Calculated properties

| Formula | Space group | System | Method | Remark | Result |
|---|---|---|---|---|---|
| ZrSiO4 | I41/amd | vacancy of O next to interstitial H | DFT-r2SCAN | - | metastable transition level above valence band (+3/+2) 2.90 eV; metastable transition level above valence band (0/-1) 4.48 eV |
| zinc-blende ZnS | No. 216 | complex of Al replacing Zn and a S vacancy | DFT-r2SCAN | - | metastable transition level above valence band (+3/+2) 0.57 eV; metastable transition level above valence band (+2/+1) 0.52 eV; metastable transition level above valence band (+1/0) 2.07 eV; metastable transition level above valence band (0/-1) 1.90 eV |
| beta-Ga2O3 | No. 12 | O vacancy | PBE0 | - | metastable transition level above valence band (+2/+1) 3.69 eV; metastable transition level above valence band (+1/0) 2.58 eV |
| monoclinic HfO2 | - | complex of S replacing O and a N interstitial | DFT-r2SCAN | S_O–N_i(+1) can rearrange into a lower defect; S_O–N_i(0) can rearrange into a lower defect; S_O–N_i can rearrange into a lower defect; a level of S_O–N_i may be missing | metastable transition level above valence band (+1/0) 2.53 eV |